First-principles data

rhombohedral Na5O2 (space group R-3m, rhombohedral) was studied in r²SCAN+rVV10, where its density equals 1.94 g/cm3, its E_hull (compound itself excluded from the hull) equals 103 meV per atom, its E_coh per atom equals 2.71 eV/atom and its density of states at the Fermi level equals 0.10 per eV per atom.